| compound | space group | case | functional | remark | result |
|---|---|---|---|---|---|
| SiI₂ adsorbate on the Si termination of hexagonal MoSi₂(101̄1) | - | - | detailed balance with unit sticking on rev-vdW-DF2 | this method missed its lab check on binding energies; the surface itself rearranges | log₁₀ of the desorption rate coefficient in s⁻¹ at 200 °C -10.3; log₁₀ of the desorption rate coefficient in s⁻¹ at 300 °C -5.5; log₁₀ of the desorption rate coefficient in s⁻¹ at 400 °C -2.1 |
| TiSi2 | Fddd | free-standing 0.44 nm diameter [010] nanowire, with a the shortest axis and c the longest, 9 atoms per repeat, as Ti3Si6 | PBEsol on rescaled r²SCAN geometries | this method missed its lab check on elements' work functions; partly reconstructed from the ideal cut; counted from a Fermi level inside its gap | work function 4.33 eV |
| AlTi₄N₃ MAX phase | - | crystal structure from r2SCAN | hybrid DFT (HSE06) | - | specific Sharvin conductance, (0001) plane 0.132 ×10¹⁵ S/m²; specific Sharvin conductance, (101̄0) plane 0.140 ×10¹⁵ S/m²; specific Sharvin conductance, (112̄0) plane 0.141 ×10¹⁵ S/m²; specific Sharvin conductance, (101̄1) plane 0.141 ×10¹⁵ S/m² |
| amorphous In-Zn oxide (In:Zn = 1:3) | - | Zn atom (neighbours O at 1.93, 1.98 and 2.00 Å; H at 1.69 Å; nearest metal Zn at 2.83 Å; 1.69 Å from the defect) at an O vacancy holding one H (charge +1; as H on metal; the missing O was bonded to 1 In and 3 Zn; nearest metals Zn at 1.9 Å, Zn at 2.0 Å, In at 2.3 Å, Zn at 2.4 Å and Zn at 3.1 Å) | DFT (r2SCAN) | not checked against measurements; a learned potential made the glass; without the cell's charged background, about 0.2 eV higher per unit of positive charge; with the core hole its sign may differ | ΔE_B(Zn 1s, initial state) with respect to the pristine-film Zn average 0.94 eV; initial-state contribution to the Zn 1s binding energy shift, referenced to the same atom with no defect present 0.77 eV |
| O vacancy near the interface of monoclinic HfO₂(001) on amorphous SiO₂ | - | depth 3.4 Å into m-HfO₂ measured from interface 1, 3 Hf neighbours | hybrid DFT (HSE06) | one site in one model; a metastable level; the defect moves or rebonds away from this site; a nearby site is lower; a lower state of another sort isn't counted; this method missed its lab check; includes rebonding | optical charge-transition level (+2 → +1) above E_V of m-HfO₂ 5.33 eV; optical charge-transition level (+1 → +2) above E_V of m-HfO₂ 2.31 eV; mass-weighted structural difference between the equilibrium geometries in charge states +2 and +1 11.4 amu^½ Å |
| 10-cation-layer rutile (P42/mnm) TiO₂(001) slab in vacuum | - | 2 by 2 cell, each surface having taken up 4 NH₃ for every 84 Å² | LDA on r²SCAN+rVV10 geometries | not checked against measurements; sensitive to the arrangement of H | absolute vacuum-level difference between the two surfaces 0.01 eV |
| the aqueous cleavage of the Si-O bond of Si(OH)3-OSiH3 (a cluster model of SiO2) by acid hydrolysis with H3O⁺ | - | no further explicit waters, etchant at 1 mol/L, associative path | PBE0-D3(BJ)/SMD//B3LYP-D4 | this method missed its lab check; with so few waters the separated reactants lie too high, so the etchant seems too reactive | ΔG(separated reactants → reactant complex) at 25 °C -4.9 kJ mol⁻¹; free energy of the Si–O bond-forming transition state TS1 relative to the isolated reactants at 25 °C 76.5 kJ mol⁻¹; free energy ΔG of the reaction intermediate referenced to infinitely separated reactants (adduct, 25 °C) 51.8 kJ mol⁻¹; Gibbs free energy of TS2 (Si–O bond cleavage) relative to the separated reactants at 25 °C 61.7 kJ mol⁻¹; product-complex free energy at 25 °C, referenced to the free reactants 25.0 kJ mol⁻¹ |
| Cl_i defect in amorphous In-Ga-Zn oxide, cation ratio In:Ga:Zn = 10:1:1 | - | at a site where it rests at charge -1 as a chloride ion, with Cl bonded to Ga at 2.30 Å, In at 2.79 Å, In at 2.90 Å, In at 2.93 Å, Fermi level at the conduction band minimum, against ½Cl2 | HSE06 (relaxed in HSE06) | a learned potential made the glass; not checked against measurements; one site in one model; includes a lasting rearrangement of the glass | ΔE_f (charge -1) -0.37 eV |